DFT results

We ran r2SCAN with spin–orbit coupling on trigonal ordered W0.75Mo0.25SeS (P3m1, #156) and found that its energy separation of the spin-split valence bands is 460 meV and its conduction-electron spin splitting is 21 meV.